Simulation summary

[r2SCAN+rVV10] Na3 Pa1 Te6 Ti2 (C2/m, no. 12): average volume per atom = 28.1 Å³ per atom